Relaxed structures from a DFT study of interstitial N at the threading screw (c-type) dislocation in GaN (P63mc)

They can include metastable forms and reference structures, such as a clean host or a free molecule. Learned potentials proposed many of the starting structures, and made any amorphous part.

The defect in the dipole's cell (Ga336N337, net moment 1 μB), relaxed in r2SCAN:
673
Lattice="17.5781 -19.2567 2.5678 20.6375 19.2567 -2.5087 0 0 10.3674" pbc="T T T"
N 16.968 10.53 -1.35
N 15.379 13.295 -1.416
N 23.315 10.561 -1.297
N 24.893 13.329 -1.288
N 20.141 10.55 -1.246
N 18.544 13.312 -1.203
N 21.719 13.325 -1.164
N 20.107 16.087 -0.959
N 23.285 16.095 -0.994
Ga 13.751 8.692 -0.929
Ga 26.529 8.72 -0.868
Ga 15.346 11.447 -0.818
Ga 15.346 5.945 -0.664
Ga 24.932 5.982 -0.655
Ga 16.943 8.698 -0.691
Ga 23.333 8.726 -0.657
Ga 24.926 11.476 -0.725
Ga 20.138 8.715 -0.598
Ga 18.536 11.457 -0.629
Ga 21.731 11.47 -0.598
Ga 16.93 14.208 -0.595
Ga 18.544 5.961 -0.509
Ga 21.738 5.976 -0.504
Ga 20.123 14.214 -0.47
Ga 23.318 14.223 -0.511
N 4.243 3.239 -0.252
Ga 16.955 3.211 -0.327
Ga 20.147 3.224 -0.273
Ga 23.329 3.241 -0.331
Ga 18.506 16.962 -0.26
Ga 21.696 16.967 -0.232
Ga 12.195 0.462 0.02
Ga 15.385 0.468 -0.007
Ga 18.57 0.471 0.007
Ga 21.742 0.483 0.018
Ga 24.888 0.513 -0.003
N 32.825 3.321 0.037
N 7.491 3.227 0.056
N 9.258 0.388 0.234
Ga 2.627 2.289 0.23
Ga 23.385 -2.265 0.378
Ga 5.823 2.285 0.352
Ga 34.434 2.295 0.393
Ga 13.825 -2.28 0.485
N 9.05 5.944 0.496
N 31.222 6.008 0.519
Ga 26.563 -2.24 0.596
N 10.619 8.696 0.684
Ga 24.979 -5.021 0.772
N 8.944 -3.142 0.781
N 10.736 3.21 0.803
N 29.495 3.368 0.8
N 29.65 8.753 0.763
N 7.428 -5.923 0.928
Ga 12.242 -5.018 0.915
Ga 10.631 -2.241 0.941
Ga 9.047 2.382 0.869
Ga 7.391 5.028 0.869
Ga 32.9 5.115 0.879
Ga 31.265 2.652 0.956
N 12.221 5.938 0.964
N 28.016 6.031 0.962
N 13.793 8.689 1.027
N 31.367 -3.165 1.104
Ga 8.984 7.773 1.142
N 26.469 8.758 1.086
N 15.392 11.432 1.135
Ga 10.648 -7.766 1.155
Ga 28.15 -5.011 1.161
N 24.892 11.507 1.23
N 5.808 -3.162 1.317
N 15.372 5.915 1.293
N 24.896 5.964 1.301
N 16.965 8.681 1.263
N 23.311 8.725 1.297
N 18.554 11.46 1.324
Ga 29.739 -7.799 1.426
Ga 9.06 -4.98 1.37
N 13.8 3.134 1.435
N 26.479 3.188 1.371
Ga 10.581 5.019 1.385
Ga 29.658 5.149 1.391
N 18.553 5.93 1.446
N 20.139 8.705 1.356
N 21.723 11.482 1.356
N 16.977 14.218 1.357
N 23.304 14.257 1.444
Ga 7.477 -7.769 1.512
N 34.509 -3.167 1.49
Ga 29.734 -2.185 1.501
N 21.729 5.948 1.451
Ga 12.163 7.78 1.526
N 20.136 14.237 1.483
Ga 31.323 -5.041 1.648
N 16.973 3.163 1.63
N 23.33 3.186 1.626
Ga 28.095 7.847 1.578
Ga 13.757 10.528 1.629
N 7.157 -0.37 1.663
N 28.26 0.391 1.705
N 20.154 3.178 1.683
Ga 26.515 10.584 1.731
N 18.547 16.996 1.693
N 21.709 17.004 1.722
Ga 5.873 -5.029 1.789
N 1.011 -0.406 1.848
N 4.156 -0.389 1.804
N 32.841 -0.348 1.824
Ga 26.521 5.07 1.848
Ga 15.348 7.777 1.831
Ga 15.37 13.246 1.814
Ga 7.392 -2.251 1.89
N 36.048 -0.402 1.906
N 15.414 0.394 1.949
Ga 28.129 2.34 1.877
Ga 13.752 5.024 1.863
Ga 24.926 7.818 1.866
Ga 16.952 10.52 1.88
Ga 23.331 10.563 1.932
Ga 24.923 13.326 1.94
N 29.547 -0.261 2.048
N 12.249 0.289 1.975
N 18.59 0.418 1.962
N 21.777 0.426 1.975
N 24.976 0.42 1.96
Ga 18.546 7.787 1.994
Ga 21.738 7.805 2.007
Ga 20.14 10.544 1.984
Ga 18.543 13.281 2.025
Ga 32.89 -2.284 2.112
Ga 12.229 2.218 2.052
Ga 16.951 5.039 2.095
Ga 23.336 5.062 2.097
Ga 21.731 13.303 2.065
Ga 4.243 -2.278 2.186
N 2.614 2.352 2.186
Ga 20.146 5.05 2.166
Ga 23.317 16.06 2.233
N 15.388 -16.021 2.315
N 18.604 -16.021 2.251
N 17.018 -2.334 2.28
N 20.211 -2.324 2.261
N 23.416 -2.322 2.337
Ga 8.801 0.343 2.309
Ga 15.382 2.287 2.316
Ga 24.94 2.321 2.297
N 5.8 2.379 2.301
Ga 20.124 16.042 2.268
N 13.837 -2.358 2.436
Ga 18.565 2.3 2.398
Ga 21.753 2.31 2.402
N 34.432 2.364 2.352
N 17.004 -13.282 2.508
N 20.211 -13.283 2.51
N 18.616 -5.066 2.485
N 21.814 -5.062 2.529
N 18.611 -10.544 2.608
N 17.016 -7.803 2.634
N 20.215 -7.804 2.615
N 15.421 -5.074 2.588
N 26.65 -2.341 2.575
Ga 2.593 0.462 2.586
Ga 5.711 0.474 2.583
Ga 31.332 0.598 2.641
N 23.423 -13.293 2.688
N 13.815 -13.243 2.667
N 15.414 -10.532 2.692
N 21.815 -10.547 2.681
N 23.414 -7.803 2.748
N 25.011 -5.053 2.727
Ga 17.007 -0.451 2.701
Ga 20.185 -0.444 2.704
Ga 23.374 -0.431 2.731
Ga 26.58 -0.425 2.737
Ga 34.464 0.458 2.668
Ga 37.644 0.456 2.66
Ga 17.007 -16.97 2.802
N 13.815 -7.804 2.805
Ga 13.845 -0.457 2.754
N 8.962 2.269 2.826
N 31.232 2.504 2.845
N 7.42 5.057 2.822
N 32.857 5.124 2.835
N 25.015 -10.557 2.909
N 12.203 -10.517 2.929
N 12.232 -5.084 2.867
N 10.677 -2.418 2.901
N 26.6 -7.809 3.022
Ga 18.619 -3.197 2.979
Ga 21.806 -3.189 3.011
Ga 4.198 3.212 2.974
Ga 15.42 -14.214 3.135
Ga 18.607 -14.219 3.061
Ga 21.791 -14.222 3.145
N 10.608 -7.759 3.112
N 28.2 -5.077 3.118
Ga 15.445 -3.205 3.07
Ga 10.714 -0.532 3.107
N 9.03 7.76 3.099
Ga 17.019 -11.463 3.243
Ga 20.202 -11.464 3.24
Ga 17.031 -5.953 3.207
Ga 20.21 -5.949 3.18
Ga 25.004 -3.168 3.176
Ga 15.436 -8.703 3.35
Ga 18.616 -8.708 3.258
Ga 21.797 -8.707 3.319
Ga 23.391 -5.944 3.303
N 9.008 -4.984 3.331
Ga 7.374 3.177 3.269
Ga 32.925 3.261 3.298
N 10.627 4.967 3.347
N 29.624 5.101 3.344
Ga 23.382 -11.471 3.398
Ga 13.84 -11.433 3.404
N 29.785 -7.81 3.383
Ga 13.854 -5.964 3.391
Ga 12.302 -3.234 3.369
N 29.926 -2.485 3.45
Ga 24.973 -8.718 3.528
N 7.429 -7.742 3.469
N 12.205 7.745 3.484
N 28.063 7.822 3.536
Ga 12.24 -8.686 3.584
Ga 26.555 -5.961 3.585
N 31.417 -5.1 3.595
N 13.793 10.517 3.585
Ga 10.651 -11.431 3.711
Ga 10.654 -5.922 3.736
N 5.84 -4.974 3.747
Ga 28.188 -3.245 3.667
Ga 8.978 5.92 3.721
N 26.484 10.578 3.687
N 7.425 -2.168 3.849
N 27.965 2.274 3.827
N 13.798 4.982 3.82
N 26.47 5.056 3.807
Ga 31.293 5.979 3.751
N 15.38 7.757 3.786
N 24.897 7.809 3.821
N 16.97 10.525 3.833
N 15.384 13.283 3.766
Ga 9.061 -8.676 3.92
Ga 28.149 -8.722 3.854
Ga 29.617 3.271 3.936
N 18.557 7.775 3.947
Ga 10.572 8.69 3.912
N 20.142 10.547 3.937
N 23.313 10.565 3.887
N 24.892 13.335 3.896
Ga 29.749 -5.978 4.005
Ga 9.077 -3.159 3.985
N 12.242 2.176 3.996
Ga 10.564 3.135 3.997
N 16.97 5.009 4.049
N 21.728 7.794 3.96
Ga 29.701 8.738 3.991
N 18.552 13.301 3.979
N 21.72 13.324 4.019
N 32.998 -2.274 4.05
N 4.25 -2.23 4.142
Ga 29.727 -0.697 4.099
N 20.144 5.026 4.119
N 23.31 5.041 4.051
Ga 7.475 -5.92 4.155
Ga 12.154 5.925 4.192
Ga 28.103 6.003 4.216
N 20.113 16.082 4.225
N 23.287 16.096 4.19
Ga 31.4 -3.316 4.342
N 15.385 2.246 4.27
N 24.88 2.287 4.251
Ga 13.751 8.689 4.255
Ga 26.517 8.743 4.32
N 18.562 2.265 4.353
N 21.732 2.276 4.356
Ga 15.348 11.438 4.366
Ga 5.891 -3.171 4.542
N 2.639 0.503 4.539
N 5.844 0.535 4.516
Ga 15.346 5.944 4.52
Ga 24.923 5.992 4.529
Ga 16.944 8.695 4.493
Ga 23.329 8.73 4.527
Ga 24.922 11.484 4.461
N 31.317 0.393 4.617
N 34.5 0.491 4.62
N 37.67 0.494 4.614
Ga 26.508 3.262 4.599
Ga 20.137 8.713 4.586
Ga 18.538 11.45 4.555
Ga 21.73 11.47 4.586
Ga 16.939 14.189 4.587
Ga 34.528 -3.24 4.713
N 13.776 -0.505 4.71
N 16.979 -0.488 4.656
N 20.161 -0.481 4.658
N 23.316 -0.478 4.683
N 26.398 -0.483 4.696
Ga 13.744 3.197 4.657
Ga 18.544 5.96 4.675
Ga 21.735 5.977 4.681
Ga 20.125 14.21 4.714
Ga 23.317 14.225 4.674
N 17 -16.913 4.758
N 18.602 -3.223 4.934
Ga 7.502 -0.402 4.902
Ga 28.004 0.524 4.9
N 4.246 3.24 4.931
Ga 16.955 3.211 4.857
Ga 20.146 3.224 4.911
Ga 23.327 3.245 4.853
Ga 18.513 16.952 4.924
N 18.603 -14.172 5.016
N 15.394 -3.226 5.026
N 21.806 -3.222 4.967
Ga 32.907 -0.522 5.021
Ga 4.252 -0.448 5.038
Ga 21.698 16.966 4.952
N 15.404 -14.17 5.091
N 21.798 -14.168 5.099
N 20.213 -5.962 5.135
N 25.014 -3.222 5.137
Ga 1.052 -0.46 5.076
Ga 36.082 -0.474 5.131
N 10.461 -0.403 5.088
N 17.007 -11.435 5.197
N 20.208 -11.437 5.193
N 18.611 -8.699 5.212
N 17.007 -5.96 5.161
Ga 12.196 0.462 5.204
Ga 15.385 0.468 5.177
Ga 18.57 0.471 5.19
Ga 21.74 0.484 5.201
Ga 24.883 0.515 5.178
N 7.492 3.227 5.24
N 32.866 3.25 5.225
N 15.408 -8.691 5.304
N 21.814 -8.705 5.273
N 13.797 -5.953 5.347
N 23.417 -5.967 5.259
N 12.166 -3.199 5.332
N 23.408 -11.453 5.352
N 13.81 -11.417 5.358
N 9.259 0.389 5.418
Ga 2.631 2.288 5.414
Ga 15.419 -16.051 5.536
Ga 18.599 -16.048 5.478
N 12.2 -8.685 5.541
N 25.011 -8.727 5.484
N 26.609 -5.977 5.544
Ga 17.009 -2.281 5.509
Ga 20.197 -2.277 5.489
Ga 5.825 2.285 5.536
N 28.222 -3.214 5.624
Ga 23.383 -2.264 5.561
Ga 34.483 2.262 5.584
Ga 17.015 -13.295 5.738
Ga 20.194 -13.295 5.74
N 10.609 -11.436 5.669
N 10.589 -5.924 5.696
Ga 18.613 -5.03 5.715
Ga 13.825 -2.279 5.669
N 9.05 5.943 5.68
N 31.24 5.968 5.707
Ga 18.61 -10.54 5.839
N 28.196 -8.738 5.811
Ga 20.206 -7.785 5.845
Ga 15.428 -5.031 5.819
Ga 21.799 -5.028 5.758
Ga 26.557 -2.24 5.779
Ga 31.302 2.271 5.801
Ga 13.846 -13.27 5.904
Ga 23.375 -13.305 5.914
Ga 15.431 -10.53 5.926
Ga 21.793 -10.544 5.91
N 9.019 -8.683 5.877
Ga 17.023 -7.782 5.866
N 29.606 3.21 5.869
N 10.619 8.691 5.868
N 29.661 8.735 5.947
Ga 13.835 -7.779 6.036
Ga 23.389 -7.789 5.977
N 29.791 -5.971 5.963
Ga 24.977 -5.023 5.953
N 8.944 -3.138 5.964
N 10.737 3.209 5.987
Ga 24.976 -10.562 6.137
N 7.427 -5.916 6.112
Ga 12.243 -5.015 6.099
Ga 10.632 -2.239 6.125
Ga 9.048 2.382 6.053
Ga 7.391 5.027 6.053
Ga 32.89 5.04 6.073
N 12.222 5.937 6.148
Ga 12.242 -10.525 6.16
Ga 26.562 -7.801 6.249
N 28.085 5.96 6.171
N 13.794 8.686 6.211
Ga 10.65 -7.757 6.34
Ga 28.137 -5.039 6.341
N 31.393 -3.199 6.27
Ga 8.983 7.771 6.325
N 26.492 8.731 6.276
N 15.394 11.425 6.319
N 16.967 8.679 6.447
N 24.9 11.498 6.416
N 5.809 -3.159 6.501
N 15.374 5.914 6.477
N 24.913 5.952 6.484
N 20.142 8.702 6.54
N 23.319 8.72 6.482
N 18.556 11.456 6.509
N 21.727 11.48 6.54
N 16.979 14.208 6.541
Ga 29.739 -7.806 6.61
Ga 9.061 -4.976 6.554
Ga 29.703 -2.304 6.618
N 13.801 3.133 6.619
N 26.521 3.166 6.557
Ga 10.582 5.019 6.569
Ga 29.73 5 6.572
N 18.556 5.929 6.63
N 21.736 5.945 6.635
N 23.306 14.255 6.628
Ga 7.475 -7.76 6.696
N 34.531 -3.196 6.669
Ga 12.163 7.778 6.71
N 20.135 14.237 6.668
Ga 31.329 -5.059 6.834
N 7.158 -0.368 6.847
N 16.975 3.163 6.814
N 23.342 3.182 6.81
Ga 28.122 7.803 6.764
Ga 13.757 10.524 6.814
N 28.226 0.357 6.867
N 20.158 3.177 6.867
Ga 26.524 10.568 6.915
N 18.536 16.997 6.879
N 21.706 17.004 6.907
Ga 5.872 -5.025 6.973
N 1.016 -0.408 7.032
N 4.158 -0.388 6.988
N 32.906 -0.439 6.987
Ga 13.752 5.023 7.047
Ga 26.54 5.05 7.033
Ga 15.349 7.775 7.015
Ga 24.935 7.809 7.05
Ga 15.372 13.239 7
Ga 7.393 -2.249 7.074
N 36.06 -0.415 7.092
N 15.414 0.394 7.133
N 18.59 0.418 7.146
N 24.976 0.412 7.142
Ga 28.168 2.299 7.068
Ga 16.954 10.517 7.064
Ga 23.335 10.559 7.116
Ga 24.926 13.321 7.124
N 29.489 -0.366 7.157
N 12.249 0.288 7.16
N 21.777 0.425 7.159
Ga 12.23 2.217 7.236
Ga 18.548 7.786 7.178
Ga 21.742 7.802 7.191
Ga 20.143 10.542 7.168
Ga 18.545 13.278 7.211
Ga 21.731 13.303 7.249
Ga 32.911 -2.339 7.286
Ga 16.953 5.038 7.279
Ga 23.345 5.058 7.282
N 18.612 -16.02 7.434
Ga 4.244 -2.277 7.371
N 20.21 -2.325 7.445
N 2.617 2.352 7.37
Ga 20.15 5.049 7.35
Ga 23.315 16.06 7.417
N 15.408 -16.022 7.492
N 17.017 -2.335 7.464
N 23.411 -2.324 7.521
Ga 8.802 0.344 7.493
Ga 15.383 2.287 7.5
Ga 24.953 2.313 7.481
N 34.461 2.332 7.541
N 5.802 2.38 7.485
Ga 20.119 16.044 7.452
N 13.836 -2.36 7.62
Ga 31.307 0.406 7.626
Ga 18.568 2.299 7.582
Ga 21.758 2.309 7.586
N 17.004 -13.283 7.692
N 20.212 -13.283 7.694
N 18.615 -5.068 7.669
N 21.811 -5.063 7.713
N 18.609 -10.545 7.792
N 17.013 -7.806 7.819
N 20.213 -7.805 7.799
N 15.419 -5.076 7.773
N 26.642 -2.348 7.76
Ga 34.467 0.432 7.849
Ga 2.594 0.463 7.77
Ga 5.712 0.475 7.767
Ga 37.647 0.453 7.842
N 31.311 2.281 7.758
N 13.803 -13.273 7.859
N 23.423 -13.294 7.871
N 15.408 -10.541 7.879
N 21.814 -10.548 7.865
N 23.412 -7.806 7.932
N 25.006 -5.059 7.909
Ga 13.845 -0.458 7.938
Ga 17.007 -0.452 7.885
Ga 20.185 -0.444 7.888
Ga 23.372 -0.433 7.916
Ga 26.568 -0.431 7.939
Ga 17.02 -16.972 7.985
N 13.813 -7.809 7.989
N 8.963 2.27 8.01
N 7.42 5.058 8.006
N 32.85 5.059 8.022
N 25.013 -10.562 8.092
N 12.201 -10.53 8.116
N 12.232 -5.086 8.052
N 10.677 -2.42 8.085
Ga 18.608 -14.219 8.246
N 26.594 -7.823 8.205
Ga 18.617 -3.198 8.163
Ga 21.803 -3.19 8.195
Ga 4.2 3.212 8.158
Ga 15.424 -14.222 8.32
Ga 21.791 -14.222 8.329
N 10.61 -7.765 8.297
N 28.181 -5.118 8.298
Ga 15.444 -3.206 8.254
Ga 10.715 -0.533 8.292
N 9.03 7.762 8.283
Ga 17.018 -11.466 8.428
Ga 20.201 -11.465 8.424
Ga 18.614 -8.709 8.442
Ga 17.029 -5.955 8.391
Ga 20.208 -5.95 8.364
Ga 24.995 -3.174 8.359
Ga 32.858 3.164 8.416
Ga 15.433 -8.71 8.534
Ga 21.795 -8.709 8.503
Ga 23.387 -5.947 8.486
N 9.008 -4.987 8.515
N 29.893 -2.623 8.545
Ga 7.375 3.178 8.453
N 29.662 4.917 8.535
N 10.627 4.968 8.531
Ga 13.833 -11.455 8.589
Ga 23.381 -11.474 8.582
N 29.785 -7.819 8.566
Ga 13.853 -5.968 8.575
Ga 12.301 -3.236 8.553
Ga 24.967 -8.725 8.713
N 7.434 -7.751 8.653
N 12.205 7.747 8.668
N 28.08 7.772 8.717
Ga 12.239 -8.697 8.77
Ga 26.539 -5.982 8.775
N 31.419 -5.117 8.784
N 13.792 10.521 8.77
Ga 10.653 -11.465 8.897
Ga 10.654 -5.928 8.92
N 5.842 -4.977 8.931
Ga 28.148 -3.301 8.859
Ga 8.978 5.921 8.904
Ga 31.278 5.917 8.924
N 26.491 10.56 8.869
Ga 28.147 -8.727 9.038
N 7.425 -2.169 9.033
N 27.956 2.208 9.031
N 13.798 4.983 9.004
N 26.472 5.027 8.985
N 15.379 7.759 8.97
N 24.902 7.798 9.004
Ga 9.064 -8.69 9.104
Ga 29.58 -0.872 9.114
N 18.557 7.776 9.131
N 21.73 7.793 9.144
Ga 10.572 8.692 9.096
Ga 29.746 -5.99 9.189
Ga 9.076 -3.161 9.169
N 32.983 -2.304 9.24
N 12.242 2.176 9.18
Ga 29.687 3.02 9.223
Ga 10.564 3.135 9.18
N 16.97 5.01 9.233
N 23.313 5.038 9.235
Ga 29.703 8.716 9.173
Ga 7.476 -5.926 9.339
N 4.248 -2.231 9.326
N 20.145 5.026 9.303
N 24.877 2.278 9.43
Ga 12.154 5.927 9.376
Ga 28.132 5.931 9.375
Ga 31.377 -3.333 9.536
N 15.385 2.246 9.454
N 18.562 2.265 9.536
N 21.732 2.275 9.539
N 31.279 0.14 9.613
Ga 5.891 -3.173 9.726
N 2.635 0.502 9.723
N 5.841 0.535 9.7
N 16.979 -0.489 9.839
N 20.162 -0.481 9.842
N 34.465 0.495 9.81
N 37.658 0.496 9.798
Ga 13.744 3.197 9.841
Ga 26.513 3.24 9.782
N 17.007 -16.916 9.942
Ga 34.522 -3.252 9.9
N 13.776 -0.506 9.894
N 23.319 -0.48 9.868
N 26.41 -0.484 9.901
N 18.602 -3.224 10.118
Ga 7.5 -0.403 10.086
Ga 28.055 0.487 10.115
N 18.603 -14.173 10.2
N 15.393 -3.228 10.21
N 21.807 -3.223 10.152
Ga 32.929 -0.564 10.236
Ga 4.249 -0.448 10.221
N 30.736 1.223 10.176
N 15.406 -14.18 10.275
N 21.799 -14.167 10.283
N 17.006 -5.962 10.345
N 20.213 -5.963 10.319
N 25.017 -3.223 10.32
Ga 1.045 -0.459 10.26
Ga 36.07 -0.467 10.315
N 10.461 -0.404 10.272
N 17.005 -11.439 10.381
N 20.207 -11.437 10.377
N 18.61 -8.7 10.395
N 23.419 -5.967 10.443
N 23.409 -11.452 10.536
N 13.803 -11.44 10.542
N 15.404 -8.699 10.488
N 21.814 -8.705 10.457
N 13.795 -5.958 10.531
N 12.165 -3.202 10.516
Ga 15.42 -16.061 10.723
Ga 18.601 -16.049 10.663
N 12.197 -8.7 10.726
N 25.013 -8.724 10.669
N 26.615 -5.968 10.733
Ga 17.009 -2.282 10.693
Ga 20.197 -2.277 10.673
N 28.247 -3.181 10.821
Ga 17.012 -13.299 10.921
Ga 20.193 -13.294 10.923
N 10.605 -11.479 10.854
N 10.589 -5.931 10.88
Ga 18.613 -5.031 10.899
Ga 21.799 -5.029 10.942
Ga 18.608 -10.541 11.023
N 28.197 -8.735 10.995
Ga 17.02 -7.786 11.049
Ga 20.205 -7.786 11.029
Ga 15.426 -5.034 11.003
Ga 13.831 -13.301 11.078
Ga 23.375 -13.304 11.098
Ga 15.424 -10.541 11.107
Ga 21.793 -10.543 11.094
N 9.02 -8.701 11.06
N 29.791 -5.964 11.145
Ga 13.831 -7.787 11.219
Ga 23.39 -7.788 11.161
Ga 24.977 -10.559 11.321
Ga 12.234 -10.546 11.34
Ga 26.566 -7.793 11.435
